Calculated properties

We ran DFT-r2SCAN on Li₅BiO₅ in C2/m and found that its formation energy is -1.8 eV/atom.
We ran B3LYP on Cu2InBS4 in I-4 and found that its electronic permittivity is 6.63, its lowest optical vibration at Γ is 71 cm⁻¹ and its highest vibration at Γ, with the longitudinal shift is 602 cm⁻¹.
We ran Boltzmann equation in the hybrid HSE06, with S's mass set to 127.6 on LaSF in P4/nmm (temperature: 300, grain: 20, mass of: S, mass: 127.6) and found that its mean lattice thermal conductivity in grains of 20 nm at 300 K by the Boltzmann equation in HSE06, with one element's mass changed is 2.48 W/(m K).
We ran r²SCAN+rVV10 on the (100) surface of chalcopyrite MgSnAs2 in I-42d and found that its surface energy is 0.8 J/m2.
When Mn₄OF₆ in P4₂/nmc is calculated with r²SCAN+U, the volume is 12 Å³/atom.
When CaThN₂ in R-3m is calculated with r²SCANh (remark: without LO-TO splitting), the highest zone-center phonon is 520 cm-1.
We ran r²SCAN, quasi-harmonic to first order on ErIrGe₂ in Immm and found that its mean linear thermal expansion at 300 K by r2SCAN is 8.7 10⁻⁶/K, its mean linear thermal expansion from 300 to 1000 K by r2SCAN is 9.0 10⁻⁶/K, its mean Grüneisen parameter at 300 K by r2SCAN is 1.66 and its thermal pressure coefficient at 300 K by r2SCAN is 3.53 MPa/K.
We ran strained cells' stresses (r²SCAN) on ordered ZnSe₀.₈S₀.₂ in I-4 (temperature: 900, bands: hse06, carriers: holes, doping: 19) and found that its longitudinal modulus, as AMSET was given it is 109 GPa.
When Ho₃Cd₈ in R-3m is calculated with DFT-r2SCAN, the shear modulus is 32 GPa and the Young's modulus is 83 GPa.
We ran DFT-r2SCAN on Co2VAl in Fm-3m and found that its bulk modulus is 206 GPa.
We ran G₀W₀@r²SCAN (with r²SCAN's spin-orbit coupling added) on Ti₂SnO₆ in P-31m and found that its calculated least direct gap by G0W0 with spin-orbit coupling is 4.14 eV and its calculated excess of the least direct gap over the band gap by G0W0 with spin-orbit coupling is 0.49 eV.
When Sr₃IrO₆ in P2₁/c is calculated with DFT-r2SCAN, the formation energy is -2.3 eV/atom.
When a (0001)-oriented surface of Zr₃SiC₂ in P6₃/mmc is calculated with DFT-r2SCAN, the surface energy is 2.2 J/m2.
When orthorhombic BeSiN2 in Pna21 (temperature: 500) is calculated with Boltzmann equation in r²SCAN, the mean lattice thermal conductivity at 500 K by the Boltzmann equation in r2SCAN is 66.48 W/(m K), the lattice thermal conductivity in its worst direction at 500 K by the Boltzmann equation in r2SCAN is 63.83 W/(m K), the ratio of the best direction's lattice thermal conductivity to the worst's at 500 K by the Boltzmann equation in r2SCAN is 1.08, the mean width of the phonons, as a share of their frequency, at 500 K by the Boltzmann equation in r2SCAN is 0.37 % and the share of the lattice thermal conductivity that is tunnelling between modes at 500 K by the Boltzmann equation in r2SCAN is 0.75 %.
When CaBi₂Ta₂O₉ in I4/mmm is calculated with DFT-HSE06, the calculated band gap is 3.4 eV.
When Sc₉Ga₃O₂ in P-3m1 is calculated with DFT-r2SCAN, the largest atomic moment is 0.26 μB, the magnetisation is 0.17 T, the size of the spin polarisation at Fermi level is 14 % and the lead of parallel spins over the best other order is 4 meV per magnetic atom.
When tetragonal CsN3 in I4/mcm is calculated with r²SCANh, the calculated least direct gap is 5.41 eV, the density is 3.33 g/cm³ and the energy above competing phases is -10 meV/atom. Experiment gives it a density of 3.5 g/cm³ (approximate).
We ran r²SCAN+rVV10 on Cd2ZnTe2S in Cmc21 and found that its bulk modulus is 52 GPa.
When trechmannite (AgAsS₂) is calculated with a photodiode's simulation (drift-diffusion, with HSE06's gap and AMSET on r²SCAN's bands), the bandwidth-efficiency product is 0.00 GHz.
When CuAu-ordered In₀.₅Al₀.₅As in P-4m2 is calculated with HSEsol, the electronic permittivity is 9.53, the lowest optical vibration at Γ is 76 cm⁻¹ and the highest vibration at Γ, with the longitudinal shift is 377 cm⁻¹.
We ran r²SCAN+rVV10 on KNa₂GdBr₆ in R3 (remark: without LO-TO splitting) and found that its highest zone-center phonon is 173 cm-1.
When ordered Mg₀.₇₅Hg₀.₂₅Se in I-42m is calculated with r²SCAN+rVV10, the shear modulus is 16 GPa and the Young's modulus is 43 GPa.
We ran r²SCAN+rVV10 on CdVO₃Cl in Pnma and found that its shear modulus is 24 GPa and its Young's modulus is 63 GPa.
We ran DFT-r2SCAN on ThRhCd₂ in Cmcm and found that its magnetic moment is 0.0 μB/atom.
We ran DFT-r2SCAN on a (001)-oriented surface of Y₃Mg₅ in Cmmm and found that its surface energy is 1.0 J/m2.
We ran HSE06+D3 on TiGeO₃ in R-3 and found that its volume is 13 Å³/atom.
We ran DFT-r2SCAN on La₂PtGe in Amm2 and found that its logarithmic mean energy of the phonons that couple in r2SCAN is 9.3 meV and its product of λ and the phonons' mean square energy in r2SCAN is 41 meV².
We ran DFT-r2SCAN on CaNiSn in P21/c and found that its bulk modulus is 58 GPa.
When C2F6 in C2/m is calculated with BSE on r²SCAN, the linear dichroism of the C K edge is 25.43 Mb and the depth of the C K edge's first peak under the conduction band by the Bethe-Salpeter equation is 6.9 eV.
When Rb5CuO2S in P4/mmm is calculated with r²SCAN+rVV10, the shear modulus is 11 GPa and the Young's modulus is 28 GPa.
We ran Boltzmann equation in r²SCAN, with Ti's mass set to 118.7 on Ruddlesden–Popper Sr₃Ti₂O₇ (temperature: 300, mass of: Ti, mass: 118.7) and found that its share of the lattice thermal conductivity that is tunnelling between modes at 300 K by the Boltzmann equation in r2SCAN, with one element's mass changed is 16.50 %, its share of the heat-carrying phonons' scattering that is by four-phonon collisions at 300 K by the Boltzmann equation in r2SCAN, with one element's mass changed is 16.4 %, its free path beyond which half of the heat is carried at 300 K by the Boltzmann equation in r2SCAN, with one element's mass changed is 4.7 nm, its lattice thermal conductivity along a at 300 K by the Boltzmann equation in r2SCAN, with one element's mass changed is 5.01 W/(m K), its lattice thermal conductivity along b at 300 K by the Boltzmann equation in r2SCAN, with one element's mass changed is 5.01 W/(m K) and its lattice thermal conductivity along c at 300 K by the Boltzmann equation in r2SCAN, with one element's mass changed is 2.75 W/(m K).
We ran DFT-r2SCAN on ThCr2Si2-type YIr₂Si₂ and found that its density is 10.73 g/cm³, its energy above competing phases is -95 meV/atom, its cohesive energy is 6.72 eV/atom and its states at Fermi level is 0.35 per eV per atom.